Simulation summary

loss of one H atom from adsorbed CHNH2 to the surface, forming CHNH* and H*, on Si-terminated CoSi2(111) by harmonic transition-state theory on optB88-vdW//rev-vdW-DF2 (remark: the same calculation in rev-vdW-DF2 missed its lab check on barriers) → log₁₀ of the forward rate constant kf (s⁻¹) at 200 °C 6.1, log₁₀ of the forward rate constant kf (s⁻¹) at 300 °C 7.6, log₁₀ of the forward rate constant kf (s⁻¹) at 400 °C 8.6, log10 kb (s⁻¹ per site, unit coverages) at 300 °C 4.0
P42/nmc tetragonal ZrO2, B on 6.25% of cation sites, compensating O vacancies on 1.56% of O sites, stress-free, Zr30B2O63 SQS supercell, one configuration by hybrid DFT (HSE06) (remark: the same calculation in r2SCAN+rVV10 missed its lab check; the tetragonal cell is distorted, and is tetragonal only on average) → mean static relative permittivity at constant strain 29.2, smallest principal static relative permittivity, strain-clamped 25.6, intermediate principal value of the clamped static dielectric tensor 28.9, maximum principal static dielectric constant, strain-clamped 33.1
Ga-Zn-O in the amorphous phase (Ga:Zn at. ratio 5:1), Zn atom (neighbours O at 1.91, 2.00, 2.06, 2.16 and 2.34 Å; nearest metal Ga at 2.81 Å; 6.13 Å from the defect) at an O vacancy holding one H (charge 0; as H on metal; the missing O was bonded to 3 Ga; nearest metals Ga at 1.8 Å, Ga at 1.9 Å, Ga at 2.3 Å, Ga at 2.9 Å and Ga at 3.3 Å) by LAK on r2SCAN geometries (remark: a learned potential made the glass; this form is never the stable one in HSE06) → s-channel spin population in the atom's projector augmented-wave sphere 0.008 electrons, l = 1 projected spin population in the atom's PAW augmentation sphere 0.004 electrons, local d spin magnetization in the PAW sphere 0.002 electrons
wurtzite AlN, diffusion of N-site As via N vacancies, path: the lowest for long-range travel within one plane, charge +1 by DD-r2SCAN (remark: a rival form or path lies close; not checked against measurements) → activation volume for migration (positive when the barrier increases with pressure) 5.0 Å3, slope of migration energy vs. tensile biaxial strain in the (001) plane -20 meV/%, min. dE_m/dε over orientations (uniaxial stress ∥ [100], tensile ε > 0) -51 meV/%, max. dE_m/dε over orientations (uniaxial stress ∥ [100], tensile ε > 0) 61 meV/%
SiO2 film on the Si(001) substrate in model 2, interstitial H (charge +1; 2.5 Å into the Si from the interface; nearest its centre are H at 0.0 Å, Si at 1.7 Å and Si at 1.7 Å) in a stack by PBEsol on HSE06 geometries (remark: atoms' shifts narrowly missed their lab check; one small model of the interface) → defect-induced initial-state Si 2p binding-energy shift for one atom 1.7 Å from the defect center (lower-valued of 2 site types at that distance) 0.73 eV, initial-state Si 2p core-electron binding energy shift (ΔCEBE) induced by the defect on one atom lying 1.7 Å from its centre, the higher in value of 2 classes at that radius 0.80 eV, O 1s ΔBE due to the defect (initial state, single atom, r = 2.7 Å from the defect centre) 0.63 eV, Si 2p ΔBE due to the defect (initial state, single atom, r = 2.9 Å from the defect centre) 0.36 eV, O 1s ΔBE due to the defect (initial state, single atom, r = 3.0 Å from the defect centre) 0.37 eV, Si 2p ΔBE due to the defect (initial state, single atom, r = 3.1 Å from the defect centre) 0.50 eV
iron (110) surface by r2SCAN+rVV10 → work function 4.99 eV
HfF4(s) [C2/c], etch reaction HfF4(s) + 2 pyridine(g) → HfF4(py)2(g) (py = pyridine) by rev-vdW-DF2//r2SCAN+rVV10 (remark: only r2SCAN+rVV10 has a lab check's verdict) → overall reaction energy per atom removed -0.03 eV
amorphous indium gallium zinc oxide with an atomic ratio of In:Ga:Zn = 1:3:2, O atom (neighbours Ga at 1.86 Å (which has 4 O), Ga at 1.88 Å (4 O), Ga at 1.88 Å (4 O); 2.98 Å from the defect) at an O vacancy holding one H (charge +1; as H on metal; the missing O was bonded to 1 In, 1 Ga and 1 Zn; nearest metals Zn at 1.8 Å, In at 2.2 Å, Ga at 2.7 Å, Zn at 3.3 Å and Zn at 3.7 Å) by DFT (r2SCAN) (remark: not checked against measurements; a learned potential made the glass; without the cell's charged background, about 0.2 eV higher per unit of positive charge; with the core hole its sign may differ) → initial-state contribution to the O 1s binding energy shift from the average over O atoms in the defect-free film 0.95 eV, change in the atom's initial-state O 1s binding energy on introducing the defect 0.26 eV
monoclinic HfZrO4 [Pc], vacancy-H pair (V(O)–H(i)), polar orthorhombic phase, Hf and Zr in alternate (001) planes, charge -3, at a 3-fold site of O, C1 symmetry, local vibrational mode: the 2nd highest of 3 by PBEsol at r2SCAN's lattice → ω_harm (96-site cell, 1 k-point) 1128 1/cm
adsorbed layer of N(CH3)2 on Al-terminated Al3Ta(110), cell cross-section 1.4 nm^2 by rev-vdW-DF2 (remark: not checked against measurements; lies above a mixture of thinner and denser layers in rev-vdW-DF2) → adsorbate formation energy, averaged over all adsorbates at 5.0/nm², with respect to CH4(g), NH3(g) and H2(g) 1.15 eV
hydroxylated monoclinic ZrO2(-111), with 4.5 bridging OH per nm², O atom (in C2F3O2; bonded to C; accepting 2 H bonds from O) of reacted CF3COOH (split into C2F3O2 (on Zr) and H (on O)), coverage 0.75 per nm² by r2SCAN+rVV10 (remark: other products may be lower) → oxygen–carbon bond length 1.23 Å, minimum H···A hydrogen-bond distance with this atom as acceptor A and O as donor 1.79 Å, perpendicular height above the outermost heavy atom of the adsorbate-free substrate 1.5 Å
gaseous Cu(acac)(PF3), name: (acetylacetonato)(trifluorophosphine)copper by binary-encounter-Bethe (BEB) theory on Hartree-Fock orbitals with an ωB97M-V threshold (remark: not checked against measurements; Hartree-Fock's electronic state may differ from DFT's) → maximum total electron-impact ionization cross section 20.4 Å², electron energy at the ionization cross section maximum 102 eV
isolated neutral Mg–Pd atom pair, collision: head-on, energy: CM frame, electronic state: lowest found by scalar-relativistic ωB97M-V (remark: not checked against measurements) → turning-point distance for a collision energy of 1000 eV 0.510 Å, turning-point distance for a collision energy of 3000 eV 0.3406 Å
gaseous BiF4, name: bismuth tetrafluoride by CCSD(T)//ωB97X-D3(BJ) (remark: not checked against measurements) → ionization energy without geometry relaxation 11.19 eV, IE_ad 10.83 eV, vertical electron affinity 4.46 eV, EA_ad 5.42 eV, vertical detachment energy of the anion 5.94 eV
an O vacancy with added H near the interface of amorphous Al2O3 on amorphous InGaZnO4, 2.0 Å into the amorphous Al2O3 from interface 2 by DFT (r2SCAN) (remark: one site in one model; shallow levels aren't counted; the passivant doesn't stay bonded at the defect; a nearby site is lower; a lower state of another sort isn't counted; includes a wider rearrangement of the stack) → thermodynamically stable charge state for all Fermi levels in the gap of amorphous InGaZnO4 3 e
bare W(110) surface, ordered monolayer of the phosphonic acid C11H25O4P (R-PO(OH)2 → RPO3H* + ½ H2, R = 11-hydroxyundecyl) by r2SCAN+rVV10 on rev-vdW-DF2 geometries (remark: not checked against measurements; a small difference, which magnifies errors) → ΔE_rxn per additional molecule for a coverage change from 3.54 to 4.04 nm⁻² (exothermic if negative) -3.9 eV, ΔE_rxn per additional molecule for a coverage change from 4.04 to 4.72 nm⁻² (exothermic if negative) -5.1 eV
the reaction MoI2* → MoI* + I* on Mo(110) by harmonic transition-state theory on RPBE//rev-vdW-DF2 (remark: a bond is so stretched that an adsorbate may be little more than its pieces) → log₁₀ of the forward rate constant kf (s⁻¹) at 200 °C 7.9, log₁₀ of the forward rate constant kf (s⁻¹) at 300 °C 8.6, log₁₀ of the forward rate constant kf (s⁻¹) at 400 °C 9.1
gas-phase dissociation As(SiH3)⁺ (rearranged) → As + SiH3⁺ by ωB97M-V//ωB97X-D3(BJ) (remark: not checked against measurements) → dissociation energy (T = 0 K) 2.23 eV
gaseous ZnI2, 10 Pa in 100 Pa N2 by unimolecular rate theory on ωB97M(2)//PBE0-D3(BJ) (remark: the same calculation in ωB97M-V missed its lab check on main-group rates) → log10 of an upper bound on the total one-step unimolecular decomposition rate in s⁻¹ at 100 °C -32.0, log10 of an upper bound on the total one-step unimolecular decomposition rate in s⁻¹ at 200 °C -23.1, log10 of an upper bound on the total one-step unimolecular decomposition rate in s⁻¹ at 300 °C -17.3, log10 of an upper bound on the total one-step unimolecular decomposition rate in s⁻¹ at 400 °C -13.2
gaseous V(OiPr), name: isopropoxovanadium by ωB97M-V//ωB97X-D3(BJ) (remark: not checked against measurements) → ionization energy without geometry relaxation 6.48 eV, IE_ad 6.28 eV, vertical electron affinity 0.69 eV, EA_ad 0.79 eV, vertical detachment energy of the anion 0.82 eV
A-type La2O3, Ge on the La site (Ge(La)), charge +1, atom: O with 1 Ge at 1.78 Å and 3 La at 2.59 to 2.80 Å, 1.8 Å from the defect by PBEsol ΔSCF on r2SCAN geometries (remark: such values missed their lab check) → O 1s XPS chemical shift vs. the equivalent site in the defect-free crystal 1.18 eV, O 1s core-level binding energy shift relative to the average over O sites in the perfect crystal 1.31 eV
[Zr(C6H6O7)(H2O)5]²⁺(aq), square antiprismatic, singlet, ligand bound by 1 alcohol O and 2 carboxyl O, protonated at carboxyl O ×2; ligand, in any protonation state: citrate by B3LYP-D4/C-PCM with no outer waters → bond length from Zr to the ligand's alcohol O 2.010 Å, shortest zirconium–carboxyl oxygen bond length 2.143 Å, d_max(Zr–O_carboxyl) 2.321 Å, length of the shortest Zr–OH₂ bond 2.236 Å, maximum Zr–O distance to coordinated water 2.304 Å
a-SiN:H ([H] = 20 at.%, cell composition Si44N62H26), reaction Si-N + H2 → Si-H + H-N of one molecule with one Si-N bond, lowest identified by screening such bonds by r2SCAN+rVV10 (remark: this method missed its lab check on reaction energies; the glass is a bond-switching model) → ΔE_rxn (vs. free molecule + empty glass, negative = favourable) -0.69 eV
bare tungsten(110) versus amorphous SiO2, OH coverage 4.1 nm⁻², initial uptake of bis(diethylamino)silane after the inhibitor aniline (100 Pa; a layer with a one-molecule gap in each cell wherever it stays), precursor supplied at 10 Pa by transition-state theory on r2SCAN+rVV10 (no better than guessing on published processes) (remark: this method missed its lab check on sticking probabilities; first steps on ideal surfaces, not a film's selectivity; one patch of a glass that a learned potential made; the reference surface relaxed to a lower form; the slab has a lower form; this approach missed its lab check on selectivity; uptake on W(110) may be too high) → log10 of the relative uptake rate on W(110) versus SiO2 at 150 °C 0.3, log10 of the relative uptake rate on W(110) versus SiO2 at 250 °C 1.5, log10 of the relative uptake rate on W(110) versus SiO2 at 350 °C 2.6
amorphous In-Ga-Zn oxide (In:Ga:Zn = 4:2:3), O atom (bonded to 2 In, 1 Ga and 1 Zn; 3.92 Å from the defect) at interstitial H (charge +1; as a hydroxyl; nearest metals Zn at 2.3 Å, In at 2.6 Å, In at 2.6 Å, Zn at 2.6 Å and In at 3.0 Å) by DFT (r2SCAN) (remark: not checked against measurements; a learned potential made the glass; the structure isn't a minimum in HSE06; includes a lasting rearrangement of the glass; without the cell's charged background, about 0.2 eV higher per unit of positive charge; with the core hole its sign may differ) → initial-state contribution to the O 1s binding energy shift from the average over O atoms in the defect-free film 0.16 eV, change in the atom's initial-state O 1s binding energy on introducing the defect -0.07 eV
Sn-doped CaTiO3 perovskite (5 Sn replacing Ti per 8 f.u.), one SQS realization, zero-stress geometry, s.g. P1 by r2SCAN+rVV10 (remark: not checked against measurements) → mean distance between calcium and its coordinating neighbours 2.441 Å, shortest Ca–X bond (X = any bonded atom) 2.301 Å, effective coordination number (ECN) of calcium 6.9, maximum displacement of calcium atoms from their ideal sites 0.36 Å, mean distance between titanium and its coordinating neighbours 1.958 Å, shortest Ti–X bond (X = any bonded atom) 1.874 Å
P42/nmc tetragonal Hf0.5Zr0.5O2, Lu on 6.25% of cation sites, compensating O vacancies on 1.56% of O sites, in-plane lattice fixed to the polar phase's (111) plane at -2% biaxial strain, most stable orientation of this phase, one Hf15Zr15Lu2O63 special quasirandom structure by DFT (PBEsol) (remark: not checked against measurements; the tetragonal cell is distorted, and is tetragonal only on average) → mean optical dielectric constant 5.26
VOCl3 on an otherwise clean Cu(111) surface, molecular adsorption, coverage 1.14 nm⁻² by r2SCAN+rVV10 (remark: this method missed its lab check) → binding energy to the surface (negative if bound) -1.86 eV
gaseous SbO2⁺, cation of: antimony dioxide by ωB97M-V//ωB97X-D3(BJ) (remark: a ground state's spin is unsure) → multiplicity of the electronic ground state 3
amorphous In-Ga-Zn oxide (In:Ga:Zn = 3:2:1), O vacancy (charge +1; the missing O was bonded to 1 In, 2 Ga and 1 Zn; nearest metals In at 2.0 Å, Ga at 2.0 Å, Zn at 2.5 Å, Ga at 2.5 Å and Ga at 3.5 Å) by LAK on r2SCAN geometries (remark: not checked against measurements; a learned potential made the glass; this form is never the stable one in HSE06) → rms width of the whole ESR spectrum from In, Ga and H hyperfine coupling 170.1 mT, standard deviation of the complete electron paramagnetic resonance line shape from hyperfine coupling to all indium, gallium and hydrogen nuclei but the single largest contributor 26.4 mT, normalized participation ratio of the spin density (~170-atom cell) 0.049
β-Si3N4, O interstitial (O(i)), most stable geometry for each charge state by hybrid DFT (HSE06) (remark: a doubtful state; not checked against measurements) → defect level E(0/-2) − Ev, hydrostatic strain with ΔV/V₀ = -1.5% 2.465 eV, defect level E(0/-2) − Ev, hydrostatic strain with ΔV/V₀ = +1.5% 2.435 eV, Fermi level above EV at which the stable charge state changes between 0 and -2, with -2% biaxial strain in the (001) plane 2.504 eV, (0/-2) charge transition level above the VBM at -1% strain under uniaxial stress along [100], most favorable defect orientation 2.430 eV, (0/-2) charge transition level above the VBM at +1% strain under uniaxial stress along [100], most favorable defect orientation 2.419 eV
Sc-doped anatase TiO2 with 2 Sc substituting for Ti and 1 oxygen vacancy per 16 formula units, minimum-energy configuration among those sampled, fully optimized, Pm symmetry, axes as in undistorted anatase, ordered a ≤ b by DFT (LDA) (remark: not checked against measurements; includes local shifts around the defects) → avg. Ti polar shift ∥ a 0.000 Å, mean Ti polar displacement along the b axis 0.003 Å, mean Ti polar displacement ⟨uc⟩ 0.003 Å, ionic dipole moment per unit volume from formal charges 0.6 μC/cm2